First-principles data

Task: estimate the GGA-PBEsol result for FeCoAl2(110) (space group Fm-3m) (10.0 Å thin film).
Answer: magnetic moment 0.28 μ_B/atom

Task: estimate the MS2 result for V2Ru4GaSi (space group P42/mmc).
Answer: magnetic moment 0.09 μ_B/atom

Q: What does r²SCAN give for Ni7Cu2(10-10) (space group P-62m) (11.7 Å thin film)?
A: The magnetic moment is 0.52 μ_B/atom.

Q: What does r2SCAN+rVV10 give for Rb3CrH6 (space group Fm-3m)?
A: The magnetic moment is 0.30 μ_B/atom.

Q: What does GGA-PBEsol give for FeCo4Pt(10-10) (space group P6/mmm) (6.9 Å thin film)?
A: The magnetic moment is 1.70 μ_B/atom.

Q: What does GGA-PBEsol give for FeRhPdZn(110) (space group F-43m) (6.3 Å thin film)?
A: The magnetic moment is 1.00 μ_B/atom.

Q: What does HSE give for ScCrO4 (space group I41/amd)?
A: The magnetic moment is 0.17 μ_B/atom.

Q: What does GGA-PBEsol give for a (0001) slab of CrPd3Cu3 (thickness: approx. 11 Å, indexing: ordered cell, substitution: Mn for outermost Cr)?
A: The magnetic moment is 0.60 μ_B/atom.

Q: What does HSEsol give for VSn2(0001) (space group P6422) (7.3 Å thin film)?
A: The magnetic moment is 0.95 μ_B/atom.

Q: What does DFT-LDA give for Fe8CoRhPt2 (space group C2/m)?
A: The magnetic moment is 2.12 μ_B/atom.

Q: What does HSE give for a (100) film of IrNi4 (about 8 Å thick ({310} on the underlying cubic axes))?
A: The magnetic moment is 0.95 μ_B/atom.

Task: estimate the GGA-PBEsol result for a (100) slab of dicobalt germanide (Co2Ge) (thickness ≈ 7 Å, Ir substituted for the outermost Co).
Answer: magnetic moment 0.55 μ_B/atom

Task: estimate the r²SCAN result for Mn2CoO6 (space group C2/m) (remark: not the ground state).
Answer: magnetic moment 0.78 μ_B/atom

Q: What does r2SCAN+rVV10 give for a sheet of CrSCl (space group P3m1) (1 layer)?
A: The magnetic moment is 1.00 μ_B/atom.

Q: What does HSE give for MnCu4In(10-10) (space group P63mc) (8.4 Å thin film)?
A: The magnetic moment is 0.72 μ_B/atom.

Q: What does r²SCAN give for the (100) face of lead iron tantalate (Pb2FeTaO6) (space group I4/m) (8.4 Å thin film) (remark: not the ground state)?
A: The magnetic moment is 0.50 μ_B/atom.

Q: What does HSE give for a (11-20) slab of Zr3O (thickness ≈ 11 Å, Ti substituted for the outermost Zr)?
A: The magnetic moment is 0.36 μ_B/atom.

Task: estimate the HSE result for ZrCrGe(10-10) (space group P-62m) (5.8 Å thin film).
Answer: magnetic moment 1.08 μ_B/atom

Task: estimate the GGA-PBEsol result for Ba2RhNi (space group R3m).
Answer: magnetic moment 0.12 μ_B/atom

Task: estimate the r2SCAN+rVV10 result for FePtNi2(100) (space group I-4m2) (3.6 Å thin film).
Answer: magnetic moment 1.33 μ_B/atom

Task: estimate the EV93 result for KCeSe4(100) (space group P4/nbm) (9.4 Å thin film).
Answer: magnetic moment 0.17 μ_B/atom

Task: estimate the HISS result for HfVO4(001) (space group P21/c) (14.6 Å thin film).
Answer: magnetic moment 0.17 μ_B/atom

Task: estimate the HSE result for a (11-20) slab of BaSr2Cu (thickness: approx. 9 Å, indexing: ordered cell, substitution: Eu for outermost Ba).
Answer: magnetic moment 1.13 μ_B/atom

Q: What does HSE12s give for the (10-10) surface of AuCrTe2 (space group R-3m) (10.3 Å film)?
A: The magnetic moment is 0.77 μ_B/atom.

Task: estimate the GGA-PBEsol result for MnPd6Bi (space group P4/mmm).
Answer: magnetic moment 0.59 μ_B/atom

Q: What does r²SCAN give for Ni4Au3(101) (space group I4/mmm) (8.2 Å thin film)?
A: The magnetic moment is 0.44 μ_B/atom.

Q: What does GGA-PBEsol give for TiRuFeAl (space group F-43m)?
A: The magnetic moment is 0.19 μ_B/atom.

Task: estimate the r²SCAN result for Co6Fe3Al2In (space group Immm).
Answer: magnetic moment 1.29 μ_B/atom

Q: What does r²SCAN give for FeNi5(010) (space group Cmmm) (10.4 Å thin film)?
A: The magnetic moment is 1.09 μ_B/atom.

Task: estimate the HSE result for Zr2FeIn(110) (space group P4/mmm) (11.1 Å thin film).
Answer: magnetic moment 0.12 μ_B/atom

Q: What does HSE03 give for BaMnP(100) (space group P4/nmm) (9.4 Å thin film)?
A: The magnetic moment is 0.84 μ_B/atom.

Task: estimate the HSE12s result for Gd2CoAl4Ge2 (space group I4/mmm).
Answer: magnetic moment 1.58 μ_B/atom